Calculated properties

## amorphous SiO2 surface with an OH density of 4.1 nm⁻², SiHCl3 adsorbed, A = 1.45 nm², P = 10 Pa
transition-state theory on optB88-vdW//r2SCAN+rVV10 results
remark: not checked against measurements; one patch of a glass that a learned potential made; the slab has a lower form
log10 θ_eq of the intact molecule at 250 °C, neglecting reactions: -4.9